{"formula": "NbPtS2Se2", "sg": "Pm", "xc": "r2SCAN+D3(BJ)", "min. Pt–1NN distance [Å]": 2.411, "maximum first-shell Pt–neighbour separation r_max [Å]": 2.559}
{"formula": "Bi3PtNi", "sg": "No. 11", "xc": "r2SCAN meta-GGA", "min. Pt–1NN distance [Å]": 2.813, "maximum first-shell Pt–neighbour separation r_max [Å]": 3.029}
{"formula": "Pt3PdCo4", "sg": "No. 8", "xc": "DFT (PBEsol)", "min. Pt–1NN distance [Å]": 2.574, "maximum first-shell Pt–neighbour separation r_max [Å]": 2.871}
{"formula": "Pt5Ir", "sg": "No. 12", "xc": "r2SCAN meta-GGA", "min. Pt–1NN distance [Å]": 2.725, "maximum first-shell Pt–neighbour separation r_max [Å]": 2.828}
{"formula": "TiSnPt2S8", "sg": "C2/m", "xc": "r2SCAN meta-GGA", "min. Pt–1NN distance [Å]": 2.390, "maximum first-shell Pt–neighbour separation r_max [Å]": 2.409}
{"formula": "Ni3Pt4W2", "sg": "No. 12", "xc": "r2SCAN meta-GGA", "min. Pt–1NN distance [Å]": 2.579, "maximum first-shell Pt–neighbour separation r_max [Å]": 2.786}
{"formula": "Co3PtCu4", "sg": "P2/m", "xc": "r2SCAN meta-GGA", "min. Pt–1NN distance [Å]": 2.579, "maximum first-shell Pt–neighbour separation r_max [Å]": 2.642}
{"formula": "Pd3PtP", "sg": "No. 12", "xc": "r2SCAN meta-GGA", "min. Pt–1NN distance [Å]": 2.389, "maximum first-shell Pt–neighbour separation r_max [Å]": 2.390}